Q: What does r²SCAN+rVV10 give for InNb4Ti2Zr (P4mm)?
A: The shear modulus G is 31 GPa and the E-modulus is 86 GPa.